Computed values

| crystal | space group | case | measured | functional | remark | result |
|---|---|---|---|---|---|---|
| Na3CrH6 | C2/m | - | - | DFT (PBEsol) | - | average volume per atom 11.0 Å³/atom |
| Fe2Pd4SeS3 | Cm | - | - | r2SCAN meta-GGA | - | ΔHf -0.26 eV/atom |
| Cu3Se2 | R32 | (0001) biaxial strain, ε = +3.6% | unstrained Cu3Se2 (umangite, tetragonal, P-421m): density = 6.604 g/cm³ (298 K, natural mineral) | r2SCAN meta-GGA | - | lattice parameter a 6.487 Å; lattice parameter c 7.137 Å; ρ 6.676 g cm⁻³; average nearest-neighbour interatomic distance 2.493 Å; minimum first-shell distance around Se 2.493 Å; maximum distance from Se to its first-shell neighbors 2.524 Å |
| C4H5NO4Se | P-1 | constrained to the C4H5NO4S lattice | - | r2SCAN+D3(BJ) | doubtful | hole effective mass (harmonic mean over directions) 3.925 m₀ |
| Ca2V2S3O3 | Fmm2 | - | - | DFT (PBEsol) | not the ground state | density of states within about 0.2 eV of the Fermi energy 0.395 states/eV per atom; degree of spin polarisation around EF 72.32 % |
| SbTe2 | C2/m | constrained to the AsTe2 lattice | - | HSE06 hybrid DFT | - | calculated bandgap energy 0.00 eV |
| ReNi7 | Fm-3m | - | - | DFT-LDA | doubtful | ΔHf 0.05 eV/atom |
| MnIr2Al3 | P4/mmm | -3.6% biaxial strain in the (110) plane | - | vdW-DF-cx | - | calculated bandgap energy 0.00 eV |
| TiMo4 | C2/m | (010) biaxial strain, ε = +2% | - | SevenNet-l3i5 (machine-learned potential) | - | strain-induced change in total energy 7.661 meV atom⁻¹; mean biaxial stress (tension positive) 3.775 GPa |
| Sr2Ni6Sn | C2/m | +1% uniaxial strain parallel to [100] | - | r2SCAN meta-GGA | - | density of states within about 0.2 eV of the Fermi energy 0.861 states/eV per atom; strain-induced change in total energy 0.297 meV atom⁻¹; uniaxial tensile stress (negative in compression) 0.349 GPa |
| RuInO4 | P2_1/c | +3% biaxial strain parallel to (001), zero out-of-plane strain | - | r2SCAN meta-GGA | - | degree of spin polarisation around EF 55.72 %; maximum local spin moment 2.011 μ_B; strain-induced change in total energy 23.33 meV atom⁻¹; mean biaxial stress (tension positive) 10.41 GPa |
| In5Ga3P8 | C2/m | - | - | SevenNet-0 (machine-learned potential) | - | ΔHf -0.07 eV/atom |
| Ti | R-3m | +1.6% uniaxial strain parallel to [1-100] | - | DFT (PBEsol) | - | density of states within about 0.2 eV of the Fermi energy 1.262 states/eV per atom; Fermi-surface average of vF 2.742 10⁵ m/s; strain-induced change in total energy 1.159 meV atom⁻¹; uniaxial tensile stress (negative in compression) 1.538 GPa |
| Mg2BiSbO6 | R-3 | - | - | r2SCAN meta-GGA | - | ΔHf -2.07 eV/atom |
| Ag2Co2TeO6 | C2/m | - | - | OFR2 | - | magnetic moment 0.55 μB/atom |
| AgYIn2I6 | R3 | - | - | r2SCAN-L | doubtful: it includes the strain energy of another functional's geometry | ΔHf -1.02 eV/atom |
| ZnAl2S4 | P-3m1 | - | - | MGGAC | - | hole effective mass (harmonic mean over directions) 0.600 m₀ |
| BaLa2Hg4 | Immm | - | - | HSE06 hybrid DFT | - | average volume per atom 31.2 Å³/atom |
| Pt2Au3 | I4/mmm | - | - | MACE-MPA-0 (machine-learned potential) | - | shear modulus (VRH average) 35.29 GPa; polycrystalline Young's modulus (Hill) 98.93 GPa; elastic modulus C11 231.2 GPa; elastic modulus C12 117.6 GPa; elastic modulus C13 153.1 GPa; elastic modulus C33 195.9 GPa |
| WIrCo2 | Cmcm | - | - | r2SCAN-L | doubtful: it includes the strain energy of another functional's geometry | ΔHf -0.14 eV/atom |
| SnCd2ZnSe4 | P1 | - | - | HSE06 hybrid DFT | - | average volume per atom 27.7 Å³/atom |
| LiAlSe2 | I4/mcm | - | - | DFT (PBEsol) | - | lowest zone-centre optic mode frequency (negative when imaginary) -108.0 cm-1 |
| TlSe-type InGaSe2 | I4/mcm | I4/mcm starting geometry | - | HSE06 hybrid DFT | doubtful: it includes the strain energy of another functional's geometry | ΔHf -0.57 eV/atom |
| CaAuGa | Pnma | +5.4% shear, axes [001] and [100] | - | r2SCAN meta-GGA | - | density of states within about 0.4 eV of the Fermi energy 0.451 states/eV per atom; strain-induced change in total energy 4.497 meV atom⁻¹; tangential stress 1.223 GPa |
| In3PtAu2 | P4/mmm | - | - | DFT-LDA | - | elastic modulus C33 169.2 GPa; elastic modulus C44 34.15 GPa; isotropic Poisson ratio (VRH) 0.428; polycrystalline longitudinal sound velocity 3.378 km s⁻¹; vt (polycrystal) 1.199 km s⁻¹; θD^el 153.2 K |
| CsTlRuBr6 | I-4m2 | - | - | PET-OMat-S (machine-learned potential) | - | average volume per atom 34.2 Å³/atom |
| Ca2RuCoSn4 | Amm2 | - | - | HISS+SOC | - | calculated bandgap energy 0.00 eV |
| double perovskite Ba2ScTaO6 | Fm-3m | - | - | TM | - | average volume per atom 14.0 Å³/atom |
| ZrAs2O6F2 | P-3m1 | -1.2% uniaxial strain parallel to [0001] | - | evGW0@r2SCAN | - | calculated bandgap energy 7.29 eV |
| Ga3Al5PAs7 | Pm | ε = +1.6% along [001], all other strain components zero | - | HSE06 hybrid DFT | - | calculated Eg (direct) 1.869 eV; strain-induced change in total energy 2.569 meV atom⁻¹; uniaxial tensile stress (negative in compression) 2.345 GPa |
| MoTlOF2 | P4/mmm | ordered variant in Pmmm | - | PET-OMat-S (machine-learned potential) | - | energy relative to the P4/mmm ordering 0.183 meV atom⁻¹ |
| CClN | I4mm | - | - | MACE-MPA-0+D3(BJ) (machine-learned potential) | - | bulk elastic modulus 17 GPa |